According to r²SCAN+rVV10 with HSE06 band edges, BiSb3Te6 in Cm has a p-type pinning energy E_pin(p) − E_VBM of -0.45 eV and an n-type doping limit below the CBM of 0.12 eV.
At the r²SCAN with HSE06 band edges level, Fr3LuP2O8 in P-3m1, No. 164 (remark: only lower bounds) shows a p-type pinning energy E_pin(p) − E_VBM of 0.86 eV and an n-type doping limit below the CBM of 1.83 eV.
At the r²SCAN+rVV10 with HSE06 band edges level, In2Sr3P4 in Pnnm, No. 58 shows a p-type pinning energy E_pin(p) − E_VBM of -0.23 eV and an n-type doping limit below the CBM of -0.50 eV.
According to r²SCAN with HSE06 band edges, chalcopyrite SnZnP2 has a p-type pinning energy E_pin(p) − E_VBM of 0.00 eV and an n-type doping limit below the CBM of 0.18 eV.
According to r²SCAN+rVV10 with HSE06 band edges, Rb2Zn2AsP in P-6m2 has a p-type pinning energy E_pin(p) − E_VBM of -0.95 eV and an n-type doping limit below the CBM of -0.61 eV.
At the r²SCAN+rVV10 with HSE06 band edges level, InBiBa2Se5 in Cmc21, No. 36 shows a p-type pinning energy E_pin(p) − E_VBM of -0.22 eV and an n-type doping limit below the CBM of -0.10 eV.
At the r²SCAN with HSE06 band edges level, ZnAl2S4 in Fd-3m shows a p-type pinning energy E_pin(p) − E_VBM of 1.09 eV and an n-type doping limit below the CBM of 0.33 eV.
At the r²SCAN with HSE06 band edges level, MoSrN3 in P1, No. 1 shows a p-type pinning energy E_pin(p) − E_VBM of 1.37 eV and an n-type doping limit below the CBM of -0.88 eV.